We ran PBEsol on a neutral Si vacancy (site 4 of 4) in TiSi4C5 (Cm) (30-atom cell) (remark: doubtful: the moment doesn't fit the electron count, so bands are partly filled on this k-mesh) and found that its net spin moment of the cell is 0.709 μB and its largest spin moment on one atom is 0.177 μB.
When Cu substituting for Pb in PbZrO3 (Imma) (1 in 8) is calculated with PBEsol+SOC (remark: doubtful: the moment doesn't fit the electron count, so bands are partly filled on this k-mesh), the net spin moment of the cell is 0.751 μB, the largest spin moment on one atom is 0.390 μB and the largest orbital moment on one atom, in size is 0.024 μB.
When a Ti dopant on a vanadium site in LiN2V (I-42d) (on 1 of 10 sublattice sites) is calculated with HSE06, the net spin moment of the cell is 1 μB and the largest spin moment on one atom is 0.082 μB.
We ran BEEF-vdW on a P dopant on a Te site (next to 5 La and 1 Te) in La3NTe3 (C2/m) (5.56% P-doped) and found that its net spin moment of the cell is 0.997 μB and its largest spin moment on one atom is 0.196 μB.
We ran r²SCAN on a Ru dopant on a vanadium site in tetragonal scheelite BiO4V (I4_1/a) (on 1 of 4 sublattice sites) (remark: doubtful: the moment doesn't fit the electron count, so bands are partly filled on this k-mesh) and found that its net spin moment of the cell is 1.667 μB and its largest spin moment on one atom is 0.919 μB.
When Si substituting for Mg (site 2 of 2) in β-MgMoO4 (C2/m) (1 in 4) is calculated with optB88-vdW, the net spin moment of the cell is 0.043 μB and the largest spin moment on one atom is 0.062 μB.
We ran PBEsol+D3 on a neutral Al interstitial in MgAl4O7 (C2/c) (48-atom cell) and found that its net spin moment of the cell is 1 μB and its largest spin moment on one atom is 0.409 μB.
When a Hg dopant on an Al site in AlO3Y (Pnma) (on 1 of 8 sublattice sites) is calculated with r²SCAN, the net spin moment of the cell is 1 μB and the largest spin moment on one atom is 0.254 μB.
We ran rVV10 on Cr substituting for Mn in H4MnPO5F (P-1) (1 in 4) and found that its net spin moment of the cell is 19 μB and its largest spin moment on one atom is 4.361 μB.
We ran r²SCAN+D3(BJ) on an Ag dopant on a Ga site in GaSb (3.7% Ag-doped) (remark: doubtful: the moment doesn't fit the electron count, so bands are partly filled on this k-mesh) and found that its net spin moment of the cell is 0.750 μB and its largest spin moment on one atom is 0.059 μB.
We ran WC on Sn substituting for Ga in TiIrZnGa (F-43m) (1 in 8) (remark: doubtful) and found that its net spin moment of the cell is 0.000 μB and its largest spin moment on one atom is 0.000 μB.
We ran LDA on a Bi dopant on a Te site (site 2 of 4) in Mo2Se2Te4Ti (P3m1) (on 1 of 16 sublattice sites) (remark: doubtful: the moment doesn't fit the electron count, so bands are partly filled on this k-mesh) and found that its net spin moment of the cell is 0.724 μB and its largest spin moment on one atom is 0.073 μB.